Calculated properties

Formula & Case & Method & Remark & d(Ni–C) for the 4 closest C atoms [Å] & Harmonic nickel–carbon stretch constant for the 4 closest carbon atoms [eV/Å²] \\
\hline
diamond (carbon) & nickel substitutional (NiC), charge -1, 3 unpaired electrons & hybrid DFT (HSE06) & its small supercell probably lowers the symmetry; from a small supercell, whose images affect the defect strongly & 1.75 & 24.5 \\